## added Co atom in a-WO<sub>3</sub>, q = +3, E<sub>F</sub> = E<sub>g</sub>/2 above the VBM, average of the lowest-energy sites of all cells
r2SCAN meta-GGA results
remark: not checked against measurements; a learned potential made the glass; the glass settled further in some cells
E<sub>sol</sub> (ref. bulk Co): -2.64 eV
E<sub>sol</sub> (ref. free Co atom): -7.27 eV

## O vacancy near the interface of orthorhombic HfO<sub>2</sub>(100) on amorphous SiO<sub>2</sub>, at a depth of 1.8 Å inside the orthorhombic HfO<sub>2</sub>, measured from interface 1, with 3 Hf nearest neighbours
HSE06 hybrid DFT results
remark: one site in one model; this method missed its lab check
a<sub>iso</sub> (177Hf, atom with the most spin, q = -1): 75.3 MHz